Compound & System & Functional & Remark & Result \\
\hline
aqueous [Ru(C2O4)(OH)(H2O)3] & octahedral, doublet, ligand bound by 2 carboxyl O; ligand, in any protonation state: oxalate & B3LYP-D4/C-PCM with 12 explicit outer waters & - & mean Ru–O_carboxyl distance 2.048 Å; average Ru–O distance to the hydroxo ligands 1.954 Å; mean Ru–O(H2O) bond length 2.102 Å; number of H-bonds donated to outer-shell waters 7; number of H-bonds accepted from outer-shell waters 4 \\
aqueous species Ru(C$_{5}$H$_{10}$NO$_{2}$S)(H$_{2}$O)$_{3}$²⁺ & octahedral, doublet, ligand bound by 1 amine N, 1 carboxyl O and 1 thioether S; ligand, in any protonation state: L-methioninate & B3LYP-D4/C-PCM with 12 explicit outer waters & - & mean Ru–O_carboxyl distance 2.018 Å; mean ruthenium–amine nitrogen bond length 2.079 Å; mean bond length from Ru to the ligand's thioether S 2.352 Å; mean Ru–O(H2O) bond length 2.086 Å; number of H-bonds donated to outer-shell waters 8; number of H-bonds accepted from outer-shell waters 2 \\
aqueous species Ru(C$_{3}$H$_{5}$O$_{3}$)(H$_{2}$O)$_{4}$²⁺ & octahedral, doublet, ligand bound by 1 alcohol OH and 1 carboxyl O, protonated at coordinated alcohol O; ligand, in any protonation state: L-lactate & B3LYP-D4/C-PCM with 12 explicit outer waters & a structure keeps a stray imaginary mode & mean Ru–O_carboxyl distance 1.993 Å; mean bond length from Ru to the ligand's alcohol OH 2.071 Å; mean Ru–O(H2O) bond length 2.062 Å; number of H-bonds donated to outer-shell waters 9; number of H-bonds accepted from outer-shell waters 1 \\
aqueous species Ru(C$_{2}$HO$_{4}$)(H$_{2}$O)$_{5}$²⁺ & octahedral, doublet, ligand bound by 1 carboxyl O, protonated at carboxyl O; ligand, in any protonation state: oxalate & B3LYP-D4/C-PCM with 12 explicit outer waters & a structure keeps a stray imaginary mode & mean Ru–O_carboxyl distance 2.048 Å; mean Ru–O(H2O) bond length 2.050 Å; number of H-bonds donated to outer-shell waters 10; number of H-bonds accepted from outer-shell waters 3 \\